{"compound": "zinc-blende CdTe", "space_group": "F-43m, #216", "system": "pair made of substitutional Na on the Cd site and the Te vacancy, charge -1, atom: Na with 3 Te at 3.04 to 3.07 Å and 2 Cd at 3.53 Å, part of the defect", "method": "r²SCAN ΔSCF", "remark": "such values missed their lab check, which had only other elements", "Na 1s binding energy minus that of sodium substituting for cadmium in charge state -1 [eV]": 0.92, "initial-state contribution to the Na 1s core-level shift relative to substitutional Na on the Cd site in charge state -1 [eV]": 0.89, "final-state screening term in ΔE_B(Na 1s) relative to Na_Cd(q = -1) [eV]": 0.03}